Calculated properties

formula & space group & case & functional & remark & result & lab value \\
\hline
Ge1 Pb2 Si2 & R-3m, no. 166 & - & hybrid DFT (HSE06) & - & near-Fermi-level density of states (DOS, window half-width ≈ 0.2 eV) 0.243 states/eV per atom & - \\
C1 Cs1 F1 O3 Sr1 & P-6m2, no. 187 & - & vdW-DF2 & - & incompressibility 45 GPa & - \\
As2 Ca1 N4 & Cc, no. 9 & - & DFT (r2SCAN) & - & largest normal-mode wavenumber at the simulation cell's Brillouin-zone center 1002 cm⁻¹ & - \\
I4 Li1 Na2 Tl1 & Cmmm, no. 65 & (010) in-plane biaxial strain of +1% & DFT (PBEsol) & - & E(ε) − E(0) 0.763 meV/atom; mean biaxial stress (tension positive) 0.391 GPa & - \\
Al4 Ge1 O8 & C2/m, no. 12 & - & rigid-ion Morse (force field) & without LO-TO splitting & highest-frequency Γ mode without LO–TO splitting 953 cm⁻¹ & - \\
Ag1 Cu1 Se4 Sr2 & C2/m, no. 12 & - & DFT (r2SCAN) & - & enthalpy of formation -1.13 eV/atom & - \\
Cl1 La2 O1 & R-3m, no. 166 & - & BEEF-vdW & - & average volume per atom 21.7 A^3/atom & - \\
ordered Ga$_{0.6}$Al$_{0.4}$P$_{0.4}$Sb$_{0.6}$ & R3m, no. 160 & - & hybrid DFT (HSE06) & - & enthalpy of formation -0.36 eV/atom & - \\
tetragonal strontium hafnium oxide & I4/mcm, no. 140 & (110) in-plane biaxial strain of -1.5% & DFT (PBEsol) & without LO-TO splitting & highest-frequency Γ mode without LO–TO splitting 852 cm⁻¹ & - \\
Ag1 Ge2 Pd1 Sr1 & F222, no. 22 & - & DFT (PBEsol) & - & near-Fermi-level density of states (DOS, window half-width ≈ 0.4 eV) 0.448 states/eV per atom & - \\
Ag1 Cd1 Ga1 Hg1 Te4 & I-4, no. 82 & - & DFT (PBEsol) & - & aggregate shear-wave velocity V$_S$ 1.562 km s⁻¹; Θ$_D$ (elastic) 164.5 K & - \\
Mo1 Se4 Ta1 & P-6m2, no. 187 & - & r2SCAN+D3(BJ) & - & volumetric mass density 7.702 g cm⁻³; nearest-neighbor distance averaged over all atoms 2.558 Å; unit cell dimension a 3.377 Å; unit-cell parameter c 12.94 Å; Ta-site bond length averaged over the 6 nearest neighbours 2.575 Å & - \\
tricalcium dibismuthide & R-3, no. 148 & - & DFT (r2SCAN) & - & softest optical mode frequency at q = 0 (negative if unstable) 52.77 cm⁻¹ & - \\
MgCd2Hg2Se5 & I-4m2 & - & MACE-MPA-0 (machine-learned potential) & - & shear modulus (VRH average) 13.57 GPa; VRH Young's modulus 36.50 GPa; elastic stiffness c11 62.10 GPa; elastic stiffness c12 21.35 GPa; elastic stiffness c13 34.22 GPa; elastic stiffness c33 48.01 GPa & - \\
nitrate of potash-III & - & - & HSE12s & - & computed minimum direct band gap 5.639 eV & - \\
Cu1 Mo3 Ti4 & Pmmm, no. 47 & - & BEEF-vdW & - & computed bandgap 0.00 eV & - \\
scandium orthovanadate & P2/c, no. 13 & 3 GPa & DFT (r2SCAN) & - & softest optical mode frequency at q = 0 (negative if unstable) 104.6 cm⁻¹; mean electronic dielectric constant ε$_∞$ 6.071; isotropically averaged refractive index n(λ → ∞) 2.464 & - \\
As1 H2 O6 P1 Zr1 & P3, no. 143 & - & r2SCAN+D3(BJ) & - & average volume per atom 12.8 A^3/atom & - \\
Cu3 In1 Pd2 & P4/mmm, no. 123 & - & hybrid DFT (HSE06) & - & enthalpy of formation -0.21 eV/atom & - \\
Ca$_4$As$_2$BrI & R$\bar{3}$m, #166 & [11$\bar{2}$0], [1$\bar{1}$00] shear strain component = +3% & DFT (r2SCAN) & without LO-TO splitting & highest-frequency Γ mode without LO–TO splitting 239 cm⁻¹ & - \\
cadmium orthogermanate & I-42m, no. 121 & - & AM05 & - & electron effective mass m* 0.25 m_e & Cd2GeO4 (amorphous): electron mass = 0.33 m_e \\
Br6 Ir1 Li1 Rb2 & P-3m1, no. 164 & (11-20) in-plane biaxial strain of +1.2% & DFT (r2SCAN) & - & unit cell dimension a 7.454 Å; unit-cell parameter c 6.520 Å; volumetric mass density 4.534 g cm⁻³; nearest-neighbor distance averaged over all atoms 2.748 Å; d$_{min}$(Br–first shell) 2.512 Å; distance from bromine to the furthest atom in its first coordination sphere 2.719 Å & - \\
Hg3 S5 Se1 Zn3 & P3m1, no. 156 & - & PBE0 & - & computed minimum direct band gap 2.028 eV & - \\
Mg1 Pb2 S4 Sn1 & Pmm2, no. 25 & - & DFT (PBEsol) & - & enthalpy of formation -0.72 eV/atom & - \\
La4NiIr3 & Pm & - & DFT (r2SCAN) & - & near-Fermi-level density of states (DOS, window half-width ≈ 0.4 eV) 0.846 states/eV per atom; largest normal-mode wavenumber at the simulation cell's Brillouin-zone center 266.4 cm⁻¹; energy relative to the composition-weighted average of LaIr and LaNi in their R-3m forms -27.91 meV/atom & - \\
Mo1 Pd6 Zn1 & P4/mmm, no. 123 & - & MACE-MPA-0 (machine-learned potential) & - & softest optical mode frequency at q = 0 (negative if unstable) 100.9 cm⁻¹ & - \\
ScCd3AlO6 & R3m & at 12 GPa & r2SCAN+rVV10 & - & computed minimum direct band gap 1.089 eV & - \\
ordered ZrS$_{1.25}$Se$_{0.75}$ & Pm, no. 6 & - & vdW-DF-C09 & - & computed minimum direct band gap 0.641 eV & - \\
ordered Sr$_{0.5}$Ca$_{0.5}$CuAs & P-3m1, no. 164 & - & optB86b-vdW+U & - & near-Fermi-level density of states (DOS, window half-width ≈ 0.2 eV) 0.119 states/eV per atom & - \\
In2 Pt1 Rh1 & P4/mmm, no. 123 & - & DFT-LDA & - & near-Fermi-level density of states (DOS, window half-width ≈ 0.2 eV) 0.444 states/eV per atom & - \\
Co1 Si1 Ti1 & P4/nmm, no. 129 & 10 GPa & DFT (r2SCAN) & - & softest optical mode frequency at q = 0 (negative if unstable) 181.9 cm⁻¹ & - \\
disilicon carbide & I-4m2, no. 119 & - & SG4 & - & average volume per atom 12.7 A^3/atom & - \\